{"formula": "bromellite (BeO)", "case": "substitutional Li on the Be site (Li_Be), charge state -1, free-carrier scattering neglected, defect concentration 1 × 10²⁰ cm⁻³, directionally averaged", "xc": "HSE06 (partly with r²SCAN force constants) + T-matrix and Boltzmann transport", "remark": "the same calculation in r2SCAN missed its lab check on dopants that give free carriers", "lattice thermal conductivity at 300 K (with only the defect's mass change) [W/(m K)]": 379}
{"formula": "low-cristobalite SiO2 (101) facet terminated by single silanols at 4.9/nm²", "case": "surface Si atom (bonded to 3 O, and to Si of the adsorbate; 1.4 Å below the adsorbate-free surface's top heavy atom) beside reacted SiCl2 (turned into Cl2HOSi (with OH from the slab, on Si)), surface coverage 0.61 nm⁻²", "xc": "PBEsol ΔSCF on r²SCAN+rVV10 geometries", "remark": "its lab check passed, but had no case like this; other products may be lower", "core-level Si 2p3/2 binding energy (from the vacuum level of the adsorbate-free surface, calibrated to one measured line) [eV]": 107.74, "core-level Si 2p3/2 binding-energy shift (relative to the substrate's own line) [eV]": -0.67}
{"formula": "amorphous InGaZnO4 (cooled at 3 K/ps)", "case": "In atom (bonded to 6 O; 3.88 Å from the defect) at an O vacancy (charge 0; the missing O was bonded to 2 In and 1 Ga; nearest metals Ga at 1.5 Å, In at 1.8 Å, In at 2.4 Å, Zn at 3.2 Å and Zn at 3.2 Å)", "xc": "r2SCAN", "remark": "such values missed their lab check, which had only other elements; a learned potential made the glass", "quadrupole coupling C_Q of ¹¹⁵In [MHz]": -210, "field-gradient asymmetry η": 0.19}
{"formula": "non-crystalline SiC hydrogenated to 42 at.% H (cell formula Si40C44H60)", "case": "one Ne atom, at the migration bottleneck of one model cell, inside a ring containing 9 Si and 9 C, centre 1.67 Å from the nearest atom of the guest-free glass, minimum guest–host distance 2.05 Å (Ne–H)", "xc": "rev-vdW-DF2 on r²SCAN+rVV10 geometries", "remark": "not checked against measurements; the glass is a bond-switching model", "barrier to permeation (highest point of the easiest path through the glass, relative to the free gas) [eV]": 1.04, "barrier to diffusion (highest point of the easiest path through the glass, relative to the lowest site) [eV]": 1.17}
{"formula": "amorphous Al2O3 surface with 7.2 F atoms per nm²", "case": "reaction MoO2Cl2 → MoO2Cl* + Cl* at a full inhibitor layer of aniline (bound by aniline → aniline*; 0.9 per nm²), A = 1.11 nm², P = 10 Pa", "xc": "transition-state theory on optB88-vdW//r²SCAN+rVV10", "remark": "not checked against measurements; from a constrained structure, not a true saddle; in the adsorbed product the ligand only bridges to the surface; one patch of a glass that a learned potential made; the constraint may raise the top; the slab has a lower form; with estimated vibrations", "log10 of the reverse rate constant in s⁻¹ (400 °C)": 11.2}
{"formula": "wurtzite AlN with Ca on 25% of the cation sites and Ta on 12.5% of the cation sites", "case": "stress-free, one quasi-random Al30Ca12Ta6N48 cell", "xc": "HSE06 on r²SCAN+rVV10 geometries", "remark": "this method missed its lab check", "calculated band gap (counting any defect levels) [eV]": 2.88}
{"formula": "freestanding (001)-oriented ZrO2 thin film 3 cation layers thick, cut from the ferroelectric orthorhombic Pca2_1 phase", "case": "polar axis [001], adsorbed species: OH⁻ (positive face) and H⁺ (negative face), 1 each per 27 Å²", "xc": "r²SCAN+rVV10", "remark": "not checked against measurements", "surface stress along the cell's 5.06 Å edge (positive if tensile) [N/m]": 1.68, "surface stress perpendicular to the cell's 5.06 Å edge (positive if tensile) [N/m]": -0.56, "magnitude of the shear surface stress along the cell's 5.06 Å edge [N/m]": 1.51}
{"formula": "β-Ga2O3 (C2/m) with B on 4.17% of the Ga sites (1.6×10²¹ cm⁻³)", "case": "periodic array of neutral dopants, site beside 4 O, at the undoped r2SCAN lattice, site symmetry m", "xc": "r2SCAN", "remark": "not checked against measurements; another form is close in energy, and other methods may prefer it", "mean nearest-neighbor distance of B [Å]": 1.688, "shortest nearest-neighbor distance of B [Å]": 1.394, "longest nearest-neighbor distance of B [Å]": 2.518, "displacement of B from the lattice site [Å]": 0.56, "mean nearest-neighbor distance of the replaced atom in the undoped host [Å]": 1.847, "mean linear lattice strain if the cell were freed [%]": -0.300}
{"formula": "O interstitial in a TiN(001)/monoclinic ZrO2(010)/TiN(001) stack containing 5.5 additional O per nm²", "case": "electrode side of interface 1, 2.4 Å from the interface, 9.2×10¹³ /cm²", "xc": "r2SCAN", "remark": "one site in one model; the defect moves or rebonds away from this site", "length of the O atom's shortest bond, to Ti [Å]": 2.05, "Bader charge of the O atom [e]": -1.39}
{"formula": "gaseous Bi(hmds)3", "case": "hmds: bis(trimethylsilyl)amido", "xc": "PBE0-D3(BJ)", "Bi-N distance (centre to ligand) [Å]": 2.183, "intrinsic atomic orbital charge on the central Bi [e]": 1.23, "Bader charge on the central Bi [e]": 1.61}
{"formula": "AlN(0001), with NH2 on three in four of the top Al atoms and NH3 on the rest, after replacing 6.0 NH2 per nm² by F", "case": "removal of one surface atom as AlF3(g), 1.00 nm² cell", "xc": "HSE06//r²SCAN+rVV10", "remark": "not checked against measurements; an upper bound; the polar slab has an unscreened field", "removal energy (at the easiest site found, with any ligands taken from the surface) [eV]": 7.69}
{"formula": "neutral Ag atom interacting with a neutral I atom in vacuum", "case": "lowest-lying state found, central collision (b = 0), energy in the centre-of-mass frame", "xc": "scalar-relativistic PBE0", "remark": "not checked against measurements", "distance of closest approach (at 1000 eV) [Å]": 0.726, "distance of closest approach (at 3000 eV) [Å]": 0.524}
{"formula": "reaction AlH(CH3)2F* → AlH(CH3)F* + CH3* on Al-terminated γ-TiAl(110)", "xc": "rev-vdW-DF2", "remark": "this method puts whole depositions too far uphill", "reaction energy (each species adsorbed separately) [eV]": -0.02}
{"formula": "wet-etch step in which aqueous HF2⁻ breaks the Sn-O bond of the SnO2 cluster model Sn(OH)3-OSn(OH)3", "case": "no further explicit waters, etchant at 1 mol/L, a path on which the metal first binds the new group", "xc": "ωB97M-V/C-PCM//B3LYP-D4", "remark": "this method missed its lab check; the change with temperature is unreliable; the metal has fewer neighbors than in many solids, so may react far more easily than its film; the metal may hold too few waters; with so few waters the separated reactants lie too high, so the etchant seems too reactive; ωB97M-V's barriers on metals are below measured ones; forms with a further bridge, which can be much lower, were left out", "log10 of the Eyring rate per bond in s⁻¹ (80 °C, 1 mol/L of etchant)": -4.8}
{"formula": "CF2 adsorbed on GaN(0001), with OH on three in four of the top Ga atoms and H2O on the rest", "case": "coverage 0.95 per nm², reacted: CHF2 (with H from the surface, on O)", "xc": "rev-vdW-DF2//r²SCAN+rVV10", "remark": "not checked against measurements; the slab has an unscreened polarization field; the surface is metastable, as it has a lower form; other products may be lower", "reactive adsorption energy from the gas (negative if exothermic) [eV]": -2.81}
{"formula": "e + Ru(CO)(N2) → CO + Ru(N2)+ + 2e (dissociative ionization, gas phase)", "xc": "ωB97M-V//ωB97X-D3(BJ)", "remark": "not checked against measurements", "thermochemical threshold energy at 0 K [eV]": 8.89}
{"formula": "In2O3 with an amorphous structure", "case": "O atom (bonded to 4 In; 2.81 Å from the defect) at an O vacancy holding two H (charge +2; as one H on metal and a hydroxyl; the missing O was bonded to 4 In; nearest metals In at 1.9 Å, In at 2.2 Å, In at 2.3 Å, In at 2.5 Å and In at 3.7 Å)", "xc": "HSE06 on r²SCAN geometries", "remark": "such values missed their lab check; a learned potential made the glass", "quadrupole coupling C_Q of ¹⁷O [MHz]": 2.19}
{"formula": "adsorbate-free β-Si3N4(0001)", "case": "surface N atom (bonded to 2 Si, and to Si of the adsorbate; 0.1 Å below the adsorbate-free surface's top heavy atom) beside the adsorbed product of the step SiMe3(NMe2) → SiMe3* + NMe2*, surface coverage 0.67 nm⁻²", "xc": "r²SCAN ΔSCF on r²SCAN+rVV10 geometries", "remark": "its lab check passed, but had no case like this; the surface is metastable, as it has a lower form; the product may have lower forms", "core-level N 1s binding energy (from the vacuum level of the adsorbate-free surface, calibrated to one measured line) [eV]": 403.06, "core-level N 1s binding-energy shift (relative to the substrate's own line) [eV]": 0.42, "initial-state part of the N 1s shift (relative to the substrate's own line) [eV]": 0.42, "final-state (screening) part of the N 1s shift (relative to the substrate's own line) [eV]": 0.00}
{"formula": "N-terminated rock-salt TiN(111) / L12 Al3Sc(111) junction", "case": "stack given from the bottom up, 4/1 in-plane cell matching, maximum strain 1.8%, parallel close-packed rows", "xc": "r²SCAN + Landauer transport", "remark": "this method missed its lab check on sharp joins of pure metals; an idealized interface", "specific resistance [fΩ m²]": 2.64, "mean electron reflection probability (incident from the lower TiN) [%]": 80.7, "mean electron reflection probability (incident from the upper Al3Sc) [%]": 53.6, "Landauer conductance per area [×10¹⁵ S/m²]": 0.2543}
{"formula": "the gas-phase ligand exchange NbBr5 + AlH(CH3)2 → NbHBr4 + Al(CH3)2Br", "xc": "r²SCAN-D4//ωB97X-D3(BJ)", "remark": "not checked against measurements", "reaction enthalpy at 298 K [kJ/mol]": -68.8}
{"formula": "SiH/Cu(111)", "xc": "optB88-vdW//rev-vdW-DF2", "remark": "the same calculation in rev-vdW-DF2 missed its lab check", "formation energy (against SiH4(g) and H2(g)) [eV]": 0.03}
{"formula": "monoclinic (P21/c) ZrO2 with Al on 6.25% of the cation sites and compensating vacancies on 1.56% of the O sites", "case": "clamped to the polar phase's (001) plane at -1% biaxial strain, in its own lowest orientation, one quasi-random Zr30Al2O63 cell", "xc": "LDA", "remark": "not checked against measurements", "shortest edge of the pseudocubic cell [Å]": 4.950, "middle edge of the pseudocubic cell [Å]": 5.138, "longest edge of the pseudocubic cell [Å]": 5.272}
{"formula": "an isolated pair of neutral Rh and Au atoms", "case": "lowest electronic state found, spin-unrestricted", "xc": "scalar-relativistic r²SCAN", "net number of unpaired spins (1.8 Å apart)": 2, "net number of unpaired spins (2 Å apart)": 2, "net number of unpaired spins (2.2 Å apart)": 2, "net number of unpaired spins (2.4 Å apart)": 2}
{"formula": "gaseous MoOBr2⁻", "case": "doublet, anion of: dibromooxomolybdenum", "xc": "PBE0-D3(BJ)//ωB97X-D3(BJ)", "electronic energy of the quartet relative to the doublet [eV]": 0.09}
{"formula": "gas-phase negative ion formation via e⁻ + CHFCl → CHCl + F⁻", "xc": "r²SCAN-D4//ωB97X-D3(BJ)", "remark": "not checked against measurements; a ground state's spin is unsure", "thermochemical threshold energy at 0 K [eV]": 1.70}
{"formula": "Ga vacancy near the interface of Al2O3 on GaN(0001)", "case": "1.6 Å into GaN from interface 2, N-face GaN (000-1) / Al2O3, 4-fold N coordination", "xc": "TASK", "remark": "one site in one model; a metastable level in HSE06; the defect moves or rebonds away from this site; the same calculation in HSE06 missed its lab check", "transition level above valence band of GaN (+2/+1) [eV]": 1.07, "transition level above valence band of GaN (+2/0) [eV]": 0.79, "transition level above valence band of GaN (+1/0) [eV]": 0.50}
{"formula": "substitutional Cl at the O site in a-InGaZnO with In:Ga:Zn = 1:3:2", "case": "in place of an O atom that had two Ga neighbors at 1.82 and 1.88 Å and one Zn neighbor at 1.94 Å", "xc": "DD-PBE0", "remark": "a learned potential made the glass; not checked against measurements; one site in one model; the ion has left its site, so it's more like an interstitial near a neutral vacancy", "transition level below conduction band (+1/-1) [eV]": 0.13}
{"formula": "amorphous indium gallium zinc oxide with In:Ga:Zn = 1:3:6", "xc": "r2SCAN", "remark": "a learned potential made the glass", "mean Bader charge of In [e]": 1.93, "mean Bader charge of Ga [e]": 1.93, "mean Bader charge of Zn [e]": 1.31, "mean Bader charge of O [e]": -1.30}
{"formula": "TaNiB2", "sg": "Pnma", "case": "r²SCAN meta-GGA geometry, axes labelled c, a, b from longest to shortest", "xc": "r²SCAN with spin–orbit coupling", "mean Fermi velocity [×10⁵ m/s]": 4.21}
{"formula": "reaction Mo(cyclo[CCHCHCHCHCH])* → Mo* + cyclo[CCHCHCHCHCH]* on Si-terminated tetragonal MoSi2(112)", "xc": "r²SCAN+rVV10//rev-vdW-DF2", "remark": "this method puts whole depositions too far uphill", "reaction energy (each species adsorbed separately) [eV]": 1.67}
{"formula": "the gas-phase dissociative ionization e⁻ + TaOCl2 → TaOCl + Cl⁺ + 2 e⁻", "xc": "CCSD(T)//ωB97X-D3(BJ)", "remark": "not checked against measurements; a ground state's spin is unsure; lacks the spin-orbit correction", "thermochemical threshold energy at 0 K [eV]": 18.21}
{"formula": "NiSi", "sg": "Pnma", "case": "freestanding 1.17-nm-thick (010)-oriented thin film, 7 atomic planes, ordered array of 3.5 H adatoms per nm² on the upper surface", "xc": "r2SCAN", "height of H above the film's highest atom [Å]": 1.34, "shortest distance from adsorbed H to Si [Å]": 1.50}